Calculated properties

Task: estimate the r2SCAN ΔSCF on r2SCAN+rVV10 geometries result for a Sn atom (bonded to 2 Cl) of gaseous tin dichloride (SnCl2) (molecule in isolation).
Answer: core-level Sn 3d5/2 binding-energy shift (relative to Sn bonded to 4 C in gaseous SnMe4) 2.95 eV, initial-state part of the Sn 3d5/2 shift (relative to Sn bonded to 4 C in gaseous SnMe4) 2.47 eV and final-state (screening) part of the Sn 3d5/2 shift (relative to Sn bonded to 4 C in gaseous SnMe4) 0.48 eV

Task: estimate the HSE06 ΔSCF on r2SCAN+rVV10 geometries result for a Sn atom (bonded to 4 O) of gaseous tetramethoxotin (Sn(OMe)4) (molecule in isolation).
Answer: core-level Sn 3d5/2 binding-energy shift (relative to Sn bonded to 4 C in gaseous SnMe4) 1.73 eV

Task: estimate the PBEsol ΔSCF on r2SCAN+rVV10 geometries result for a Sn atom (bonded to 4 N) of gaseous tetrakis(ethylmethylamido)tin (Sn(NEtMe)4) (molecule in isolation).
Answer: core-level Sn 3d5/2 binding-energy shift (relative to Sn bonded to 4 C in gaseous SnMe4) 0.06 eV

Task: estimate the r2SCAN ΔSCF on r2SCAN+rVV10 geometries result for a Sn atom (bonded to 4 N, and to 2 Ru of the surface) of intact adsorbed Sn(NMe2)4 on adsorbate-free Ru(0001) (adsorbed at an areal density of 0.99/nm²) (remark: not checked against measurements; partly dissociated, with a bond stretched by over 18%; at best metastable, as a reacted form is lower).
Answer: core-level Sn 3d5/2 binding-energy shift (relative to Sn bonded to 4 N in gaseous Sn(NMe2)4, after adding the adsorbate-free surface's work function) -1.26 eV, initial-state part of the Sn 3d5/2 shift (relative to Sn bonded to 4 N in gaseous Sn(NMe2)4, after adding the adsorbate-free surface's work function) 1.12 eV and final-state (screening) part of the Sn 3d5/2 shift (relative to Sn bonded to 4 N in gaseous Sn(NMe2)4, after adding the adsorbate-free surface's work function) -2.38 eV

Q: What does PBEsol ΔSCF on r2SCAN+rVV10 geometries give for a Sn atom (in C4H13N2OSn; bonded to O and 2 N, and to O of the surface) of the adsorbed product of the step O-Sn(NMe2)3* + H2O → O-Sn(NMe2)2(OH)* + HNMe2 (earlier: Sn(NMe2)4 binds at O-H and loses NMe2 as HNMe2) on OH-terminated α-cristobalite SiO2(101) bearing 4.9 single Si–OH groups per square nanometer (adsorbed at an areal density of 0.61/nm²) (remark: not checked against measurements; the product may have lower forms)?
A: The core-level Sn 3d5/2 binding-energy shift (relative to Sn bonded to 4 N in gaseous Sn(NMe2)4) is 1.27 eV.

Task: estimate the r2SCAN ΔSCF on r2SCAN+rVV10 geometries result for a Sn atom (bonded to 4 N, and to 2 Ir of the surface) of intact adsorbed Sn(NMe2)4 on adsorbate-free Ir(111) (adsorbed at an areal density of 0.98/nm²) (remark: not checked against measurements; partly dissociated, with a bond stretched by over 18%; at best metastable, as a reacted form is lower).
Answer: core-level Sn 3d5/2 binding-energy shift (relative to Sn bonded to 4 N in gaseous Sn(NMe2)4, after adding the adsorbate-free surface's work function) -0.85 eV, initial-state part of the Sn 3d5/2 shift (relative to Sn bonded to 4 N in gaseous Sn(NMe2)4, after adding the adsorbate-free surface's work function) 1.48 eV and final-state (screening) part of the Sn 3d5/2 shift (relative to Sn bonded to 4 N in gaseous Sn(NMe2)4, after adding the adsorbate-free surface's work function) -2.33 eV

Q: What does PBEsol ΔSCF on r2SCAN+rVV10 geometries give for a surface Sn atom (bonded to 5 O, and to Cl of the adsorbate; 1.3 Å below the adsorbate-free surface's top heavy atom; one of 2 alike) beside the adsorbed product of the step MoO2Cl2 → MoO2Cl* + Cl* on clean rutile SnO2(110) (adsorbed at an areal density of 0.78/nm²) (remark: its lab check passed, but had no case like this; the product may have lower forms)?
A: The Sn 3d5/2 binding energy shift relative to the substrate peak is 0.20 eV.